- Ce2InGe2 (space group P4/mbm), neutral In vacancy, 30-atom cell: r2SCAN density of states N(E) averaged over approximately EF ± 0.4 eV 0.888 states/eV per atom, DOS spin polarization near EF 55.58 %, total spin moment ms of the cell 11.92 μB, highest spin moment of any atom 0.909 μB
- CdSnZnO3 (space group P21/m), Cu substituting for Zn, 1 in 4: r²SCAN+rVV10 substitution energy 1.78 eV
- Sc3RhGa3Si2 (space group P-62m), (10-10) surface, 5.7 Å film: HSE12 (remark: doubtful: it includes the strain energy of another functional's geometry) surface energy γ 1.53 J/m²
- SrIrGe3 (space group I4mm, No. 107), (100) surface, d_slab = 8.9 Å: PBEsol surface energy γ 1.01 J/m²